DFT results

Task: estimate the r²SCAN result for the (21-30) surface of wurtzite BeO (space group P63mc).
Answer: surface energy 1.63 J/m2

Q: What does r²SCAN give for the (0001) surface of Mg2PtGe (space group P63/mmc)?
A: The surface energy is 0.91 J/m2.

Q: What does r²SCAN give for the (10-10) Ta2V3Os surface (space group P63/mmc)?
A: The surface energy is 3.06 J/m2.

Task: estimate the r²SCAN result for the (0 0 1) face of Rb3Nb(O2)4 (rubidium tetraperoxoniobate) (space group I-42m) (remark: may be polar).
Answer: surface energy 0.51 J/m2

Q: What does r²SCAN give for the (1 0 3) PrPd2Si2 surface (space group I4/mmm)?
A: The surface energy is 1.27 J/m2.

Q: What does r2SCAN+rVV10 give for the (1 0 1) CuInSiSe4 surface (space group I-4) (remark: may be polar)?
A: The surface energy is 0.57 J/m2.

Q: What does r²SCAN give for the (0 1 0) Ho2Al3 surface (space group Fdd2)?
A: The surface energy is 1.41 J/m2.

Task: estimate the r²SCAN result for the (21-30) Gd3CoAl3Si2 surface (space group P-62m).
Answer: surface energy 1.42 J/m2

Task: estimate the r²SCAN result for the (0 0 1) Sc3Ag4Al4 surface (space group Immm).
Answer: surface energy 1.35 J/m2

Q: What does r²SCAN give for the (1 1 1) Er4Pd3Cu surface (space group Im-3m)?
A: The surface energy is 1.33 J/m2.

Q: What does PBEsol give for the (10-10) surface of Nb3AsTe3 (space group P63/m)?
A: The surface energy is 0.88 J/m2.

Q: What does r²SCAN give for the (0 1 0) Rh6CuIn5 surface (space group Cmmm)?
A: The surface energy is 1.41 J/m2.

Task: estimate the r²SCAN result for the (21-30) NbMn2 Laves phase surface.
Answer: surface energy 2.38 J/m2

Q: What does r²SCAN give for the (1 0 1) face of tetragonal chalcocite (dicopper sulfide) (remark: may be polar)?
A: The surface energy is 0.49 J/m2.

Task: estimate the PBEsol result for the (30-31) surface of BaAl5 (space group P6/mmm).
Answer: surface energy 0.90 J/m2

Q: What does r2SCAN+rVV10 give for the (01-15) Ca2Pd3Ge surface (space group R-3m)?
A: The surface energy is 1.23 J/m2.

Q: What does r²SCAN give for the (0 0 1) AgIn3As2Se2 surface (space group P-4m2)?
A: The surface energy is 0.21 J/m2.

Task: estimate the r²SCAN result for the (3 3 1) ordered W0.25Mo0.75 surface (space group Fm-3m).
Answer: surface energy 3.35 J/m2

Task: estimate the r²SCAN result for the (02-21) ScTa2O6 surface (space group P321).
Answer: surface energy 1.22 J/m2

Q: What does r2SCAN+rVV10 give for the (112) surface of ThOs2SiC (space group Cmcm)?
A: The surface energy is 2.07 J/m2.

Q: What does r²SCAN give for the (10-14) surface of BaSiO3 (space group R-3m)?
A: The surface energy is 0.50 J/m2.

Q: What does r2SCAN+rVV10 give for the (10-11) surface of In2Bi (space group P63/mmc) (remark: perhaps lowered by a distortion)?
A: The surface energy is 0.49 J/m2.

Task: estimate the r²SCAN result for the (1 0 0) Mg8PdPt2 surface (space group Immm).
Answer: surface energy 1.05 J/m2

Task: estimate the r²SCAN result for the (1 0 -1) Ta4Nb4Ru surface (space group C2/m).
Answer: surface energy 2.69 J/m2

Task: estimate the r²SCAN result for the (103) surface of AgCdAlTe3 (space group I-42d).
Answer: surface energy 0.31 J/m2

Q: What does r2SCAN+rVV10 give for the (1 2 0) La5Ge2C2 surface (space group Pnma) (remark: perhaps lowered by a distortion)?
A: The surface energy is 0.99 J/m2.

Q: What does r²SCAN give for the (3 1 2) LaZn11 surface (space group I41/amd)?
A: The surface energy is 1.18 J/m2.

Task: estimate the r²SCAN result for the (10-14) Tm2InTe surface (space group R-3m).
Answer: surface energy 0.68 J/m2

Task: estimate the r²SCAN result for the (10-11) Hf2Ge surface (space group P-62m).
Answer: surface energy 2.14 J/m2

Task: estimate the r2SCAN+rVV10 result for the (112) surface of ThNbGe2 (space group Pnma).
Answer: surface energy 1.48 J/m2

Q: What does r²SCAN give for the (0 0 1) K2BaTa2O7 surface (space group I4/mmm)?
A: The surface energy is 0.24 J/m2.

Task: estimate the r2SCAN+rVV10 result for the (1 0 0) MnGa3(NO2)4(NO3)16 surface (space group P1) (remark: perhaps lowered by a distortion).
Answer: surface energy 0.20 J/m2